First-principles data

PBEsol+SOC gives iron(III) iodide [P6<sub>3</sub>/mcm, No. 193] (keeping the RuI<sub>3</sub> lattice) a total magnetic moment per atom of 1.05 μ_B/atom.
PBEsol+SOC gives CoV [Pm-3m, No. 221] (-1% [110] uniaxial strain) a total magnetic moment per atom of 0.91 μ_B/atom.
GGA-PBEsol predicts that V<sub>3</sub>Mn<sub>4</sub>Si [R-3m, No. 166] (+1% [1-100] uniaxial strain) has a total magnetic moment per atom of 0.12 μ_B/atom.
r2SCAN meta-GGA predicts that SnCu<sub>3</sub>O<sub>4</sub> [Pmm2, No. 25] has a total magnetic moment per atom of 0.10 μ_B/atom.
GGA-PBEsol predicts that Sc<sub>3</sub>CoRh<sub>2</sub>Pt<sub>6</sub> [C2/m, No. 12] has a total magnetic moment per atom of 0.15 μ_B/atom.
TASK predicts that Mg<sub>2</sub>GdLi [I4/mmm, No. 139] (keeping the Mg<sub>2</sub>GdAg lattice) has a total magnetic moment per atom of 0.00 μ_B/atom.
optB88-vdW predicts that cubic perovskite CaVO<sub>3</sub> has a total magnetic moment per atom of 0.07 μ_B/atom.
N12 predicts that Cd<sub>4</sub>MnS<sub>4</sub>Se [I-4, No. 82] (AFM, alternating (110) planes) has a total magnetic moment per atom of 0.00 μ_B/atom.
rVV10 predicts that C4H12Br4FeAs [F-43m] (+4.5% shear strain between [001] and [110]) has a total magnetic moment per atom of 0.23 μ_B/atom.
GGA-PBEsol predicts that FeNi<sub>7</sub>B<sub>4</sub> [Cmm2, No. 35] (+1.5% shear, axes [001] and [010]) has a total magnetic moment per atom of 0.15 μ_B/atom.
r2SCAN meta-GGA predicts that Co<sub>2</sub>PtPd [P4/mmm, No. 123] (+1% [001] uniaxial strain, lateral dimensions fixed) has a total magnetic moment per atom of 1.20 μ_B/atom.
DFT-LDA predicts that C<sub>4</sub>H<sub>10</sub>Br<sub>2</sub>CuN<sub>10</sub> [P-1, No. 2] (at 8 gigapascals) has a total magnetic moment per atom of 0.04 μ_B/atom.
TASK gives H4NiO2I2 [Pmna] (at 2.5 GPa) a total magnetic moment per atom of 0.22 μ_B/atom.
PBEsol+SOC gives Eu<sub>2</sub>Zn<sub>7</sub>Al [P-4m2, No. 115] a total magnetic moment per atom of 1.37 μ_B/atom.
HLE17 gives LaCoSi<sub>2</sub> [Cmcm, No. 63] a total magnetic moment per atom of 0.15 μ_B/atom.
HSE12 predicts that FeSbO4 [I41/a] (at 6 GPa) has a total magnetic moment per atom of 0.83 μ_B/atom.
GGA-PBEsol predicts that PuNi<sub>5</sub> [P6/mmm, No. 191] has a total magnetic moment per atom of 0.52 μ_B/atom.
TM gives Fe6Ga2N [P4/mmm] (+2.4% biaxial strain in the (001) plane) a total magnetic moment per atom of 1.21 μ_B/atom.
rev-vdW-DF2 predicts that MnAsS<sub>4</sub> [C2/m, No. 12] (120° spin-spiral state) has a total magnetic moment per atom of 0.00 μ_B/atom.
GGA-PBEsol gives nickel carbonate [R-3c, No. 167] (-1% [1-100] uniaxial strain) (remark: not the ground state) a total magnetic moment per atom of 0.40 μ_B/atom.
AM05 predicts that Mn3Al5 [Cmmm] has a total magnetic moment per atom of 0.00 μ_B/atom.
BEEF-vdW predicts that SrRhCl6 [R-3m] has a total magnetic moment per atom of 0.12 μ_B/atom.
GGA-PBEsol gives NiCr2TiO6 [R3] a total magnetic moment per atom of 0.40 μ_B/atom.
BEEF-vdW gives U<sub>3</sub>RuRh<sub>2</sub>Sn<sub>3</sub> [P-6, No. 174] (+1% equibiaxial strain in (0001)) a total magnetic moment per atom of 0.68 μ_B/atom.
GGA-PBEsol predicts that BaAl<sub>2</sub>Fe<sub>2</sub>O<sub>7</sub> [P6<sub>3</sub>/m, No. 176] (at 4.5 gigapascals) has a total magnetic moment per atom of 0.83 μ_B/atom.
DFT-LDA gives CoPd<sub>5</sub> [P-6m2, No. 187] (+1.6% equibiaxial strain in (0001)) a total magnetic moment per atom of 0.56 μ_B/atom.
r2SCAN meta-GGA gives BaVO<sub>2</sub>H [P4/mmm, No. 123] a total magnetic moment per atom of 0.40 μ_B/atom.
optB86b-vdW+U+SOC predicts that GdCoGe<sub>3</sub> [I4mm, No. 107] has a total magnetic moment per atom of 1.40 μ_B/atom.
revTPSS gives Mo2PtCo5 [Amm2] a total magnetic moment per atom of 0.38 μ_B/atom.
HSEsol gives FeCo<sub>10</sub>Ni [Pmm2, No. 25] (at 20 gigapascals) a total magnetic moment per atom of 1.80 μ_B/atom.
HSE06 hybrid DFT gives Ba<sub>3</sub>Mn<sub>2</sub>S<sub>6</sub> [I4/mmm, No. 139] (AFM, alternating (110) planes) a total magnetic moment per atom of 0.02 μ_B/atom.
r2SCAN0 predicts that C<sub>6</sub>H<sub>16</sub>CoN<sub>10</sub>O<sub>8</sub> [P-1, No. 2] (+3.6% equibiaxial strain in (001)) has a total magnetic moment per atom of 0.07 μ_B/atom.